DFT results

Q: What does TASK give for YLuNb2O8 (I-4) (remark: doubtful)?
A: The mh* (harmonic average over directions) is 2.248 m_e.

Task: estimate the SCAN+rVV10 result for Ba2TlNbO6 (Fm-3m) (remark: doubtful).
Answer: mh* (harmonic average over directions) 0.648 m_e

Task: estimate the r2SCAN+D3(BJ) result for half-Heusler LiCaP (F-43m) (remark: doubtful).
Answer: mh* (harmonic average over directions) 2.229 m_e

Task: estimate the LDA result for YRhH6 (R-3m).
Answer: mh* (harmonic average over directions) 0.211 m_e

Q: What does LDA give for ordered Ga0.6Al0.4As0.4Sb0.6 (R3m) (remark: doubtful: the gap is so narrow that the bands may be inverted)?
A: The mh* (harmonic average over directions) is 0.083 m_e.

Q: What does optB88-vdW give for MgPbSSe (C2/m)?
A: The mh* (harmonic average over directions) is 0.378 m_e.

Q: What does r2SCAN give for MgCd2ZnTe4 (Pmm2)?
A: The mh* (harmonic average over directions) is 0.286 m_e.

Task: estimate the MVS result for ordered Mg0.4Cd0.4Zn0.2S (I-4m2).
Answer: mh* (harmonic average over directions) 0.660 m_e